With r2SCAN+rVV10, we obtain for 4H-SiC(0001), with one H on each top Si atom, after replacing 6.1 H per nm² by F (0.98 nm² cell) (remark: from a provisional projection; on the hexagonally stacked one of this polytype's two terraces) an initial mean ICOHP of intact Si–C backbonds, surface Si later bonded to 1 added F of -7.02 eV and an avg. ICOHP (Si–C back bonds, intact), after modification, surface Si bound to 1 added F of -7.36 eV. With r2SCAN+rVV10, we obtain for the clean C(100)-(2×1) surface of diamond, with symmetric dimers, after uptake of 15.8 F atoms/nm² (periodic surface cell, 1.01 nm² in area) (remark: from a provisional projection; r2SCAN+rVV10's magnetism here may be an artefact) an avg. ICOHP (C–C back bonds, intact), before modification, surface C binding 1 added F of -12.84 eV and a mean ICOHP per intact C–C back bond in the modified surface, surface C carrying 1 added F of -10.18 eV.